Crystal; Case; Theory; Remark; Result
a-InGaZnO4 model prepared by cooling at 270 K/ps; "Ga atom (bonded to 4 O; 3.20 Å from the defect) at interstitial H (charge -1; as H on metal; nearest metals Ga at 1.6 Å, Zn at 3.0 Å, In at 3.0 Å, Zn at 3.1 Å and Ga at 3.2 Å)"; r2SCAN meta-GGA; "not checked against measurements; a learned potential made the glass; usually not the lowest form at this charge; includes a lasting rearrangement of the glass; without the cell's charged background, about 0.2 eV higher per unit of positive charge; with the core hole its sign may differ"; "initial-state Ga 1s binding-energy shift (relative to its element's mean in the defect-free film) 0.28 eV; initial-state Ga 1s binding-energy shift (relative to the same atom without the defect) 0.13 eV"
methylated a-SiO2 (SiOCH model) with 2.8 Si-CH3 and 1.4 OH per nm²; reaction Mo(CO)6 → Mo(CO)5* + CO, 1.45 nm² cell; optB88-vdW//r2SCAN+rVV10; "not checked against measurements; one patch of a glass that a learned potential made; the slab may have a lower form"; "reaction energy (from the separated reactants to the adsorbed products) 0.29 eV; reaction energy (from the separated reactants to the separated products) 0.50 eV; desorption energy of the gaseous product 0.22 eV"